* amorphous In-Ga oxide (In:Ga = 2:1), In atom (bonded to 6 O at 2.13 to 2.32 Å), defect-free, quenched sample 6: r2SCAN with semicore states (remark: such values missed their lab check, which had only other elements; a learned potential made the glass) C_Q (e²qQ/h) of ¹¹⁵In -180 MHz
* amorphous 3:2:1 indium-gallium-zinc oxide, In atom (neighbours O at 2.08, 2.11, 2.13, 2.31 and 2.41 Å; H at 1.94 Å; nearest metal In at 3.12 Å; 1.94 Å from the defect) at an O vacancy holding two H (charge +2; as one H on metal and a hydroxyl; the missing O was bonded to 3 In and 1 Ga; nearest metals In at 2.1 Å, In at 2.2 Å, Ga at 2.4 Å, In at 2.4 Å and Ga at 3.7 Å): r2SCAN (remark: such values missed their lab check, which had only other elements; a learned potential made the glass) C_Q (e²qQ/h) of ¹¹⁵In 337 MHz, quadrupole asymmetry parameter η 0.34
* amorphous 10:1:1 indium-gallium-zinc oxide, In atom (bonded to 5 O; to 6 O without the defect; 3.85 Å from the defect) at an O vacancy holding two H (charge +2; as one H on metal and a hydroxyl; the missing O was bonded to 3 In and 1 Ga; nearest metals Ga at 1.8 Å, In at 2.2 Å, In at 2.5 Å, In at 2.8 Å and In at 3.6 Å): LAK on r2SCAN geometries (remark: such values missed their lab check, which had only other elements; a learned potential made the glass; includes a lasting rearrangement of the glass; the sign means little, as η is near 1) C_Q (e²qQ/h) of ¹¹⁵In 248 MHz
* amorphous 3:1:1 indium-gallium-zinc oxide, In atom (with a share of the trapped electrons; neighbours O at 2.17, 2.18 and 2.19 Å; nearest metal Zn at 3.01 Å; 1.89 Å from the defect) at an O vacancy with one H 2.7 Å away (charge -1; as H on metal; the missing O was bonded to 4 In; the metals nearest to the vacant site are In at 1.9 Å, In at 2.3 Å, In at 2.6 Å, In at 2.7 Å and In at 2.8 Å): HSE06 on r2SCAN geometries (remark: such values missed their lab check, which had only other elements; a learned potential made the glass; it may ionize in a larger cell; metals trap two of the electrons, and in HSE06 such forms are almost never as stable as charge +1) C_Q (e²qQ/h) of ¹¹⁵In -258 MHz, quadrupole asymmetry parameter η 0.18